Simulation summary

Sr4RhTaO8 (Cmmm, orthorhombic), at 300 K / r2SCAN / frequency below which heat is carried in 100 nm grains (50%) 115 cm-1 / frequency below which heat is carried in 100 nm grains (90%) 526 cm-1
Ba3MgRh2O9 (P63/mmc, hexagonal), at 300 K / r2SCAN / frequency below which heat is carried in 100 nm grains (50%) 62 cm-1 / frequency below which heat is carried in 100 nm grains (90%) 222 cm-1
Sr3Mg2Cu2As4 (P-3m1), at 600 K / r2SCAN / frequency below which heat is carried in 100 nm grains (50%) 69 cm-1 / frequency below which heat is carried in 100 nm grains (90%) 136 cm-1
elpasolite Rb2NaAlF6 (Fm-3m, cubic), at 300 K / r2SCAN / frequency below which heat is carried in 100 nm grains (50%) 65 cm-1 / frequency below which heat is carried in 100 nm grains (90%) 154 cm-1
KAsO2 (Pbcm), at 300 K / r2SCAN / frequency below which heat is carried in 100 nm grains (50%) 63 cm-1 / frequency below which heat is carried in 100 nm grains (90%) 494 cm-1
Cu2InBSe4 (I-4, tetragonal), at 600 K / r2SCAN / frequency below which heat is carried in 100 nm grains (50%) 39 cm-1 / frequency below which heat is carried in 100 nm grains (90%) 83 cm-1
MgB2O4 (C2/c), at 600 K / r2SCAN / frequency below which heat is carried in 100 nm grains (50%) 192 cm-1 / frequency below which heat is carried in 100 nm grains (90%) 668 cm-1
Ga4V2O9 (P-3c1, trigonal), at 300 K / r2SCAN+U / frequency below which heat is carried in 100 nm grains (50%) 99 cm-1 / frequency below which heat is carried in 100 nm grains (90%) 232 cm-1
CdIn2Se4 (cadmium indium selenide) (I-42m, tetragonal), at 600 K / r2SCAN+rVV10 / frequency below which heat is carried in 100 nm grains (50%) 38 cm-1 / frequency below which heat is carried in 100 nm grains (90%) 69 cm-1
Nb3SeBr7 (P3m1, trigonal), at 600 K / r2SCAN+rVV10 / frequency below which heat is carried in 100 nm grains (50%) 43 cm-1 / frequency below which heat is carried in 100 nm grains (90%) 85 cm-1
Zn3As2O6 (zinc orthoarsenite) (Pbam, orthorhombic), at 300 K / r2SCAN / frequency below which heat is carried in 100 nm grains (50%) 40 cm-1 / frequency below which heat is carried in 100 nm grains (90%) 118 cm-1
InGa2CrS6 (C2/c, monoclinic), at 300 K / r2SCAN / frequency below which heat is carried in 100 nm grains (50%) 46 cm-1 / frequency below which heat is carried in 100 nm grains (90%) 174 cm-1